Simulation summary

| Formula | Case | Method | Remark | Lower limit of log10 of the uptake rate on Cu(111) over that on bare Al2O3 (250 °C) | Lower limit of log10 of the uptake rate on Cu(111) over that on bare Al2O3 (350 °C) | Upper limit of log10 of the uptake rate on Cu(111) over that on bare Al2O3 (250 °C) | Upper limit of log10 of the uptake rate on Cu(111) over that on bare Al2O3 (350 °C) |
|---|---|---|---|---|---|---|---|
| bare Cu(111) vs. bare amorphous Al2O3 | initial uptake of tetrakis(tert-butoxo)hafnium with no inhibitor, precursor at 10 Pa | transition-state theory on optB88-vdW//r2SCAN+rVV10 (no better than guessing on published processes) | r2SCAN+rVV10 missed its lab check on sticking probabilities; first steps on ideal surfaces, not a film's selectivity; one patch of a glass that a learned potential made; the limits are for a further step that takes 1 s or no time; this approach missed its lab check on selectivity; uptake on bare Al2O3 may be too high | -4.0 | -6.5 | -1.0 | -2.1 |